Calculated properties

[DFT (r2SCAN)] Mn at the Σ7 (321)[-111] STGB of bcc Mo, solute swapped for a Mo atom 2.0 Å from the plane of the boundary, one per 0.93 nm² of boundary area (remark: this method missed its lab check): energy of the segregated solute minus that of the solute on a substitutional site in bulk Mo = -0.14 eV